DFT results

Br adatom on Mo(110) already carrying 14.3 Si atoms/nm², 1.12 nm² cell
functional: rev-vdW-DF2
shortest adsorbate-to-substrate Br–Si bond distance: 2.29 Å

SiBr4 on clean Si(100)-p(2×2) with buckled dimers, coverage 0.85 per nm², intact
functional: r2SCAN+rVV10
remark: at best metastable, as a reacted form is lower in r2SCAN+rVV10
shortest Br(adsorbate)-Si(surface) bond length: 2.99 Å
largest Br-Si bond length change upon adsorption: 0.037 Å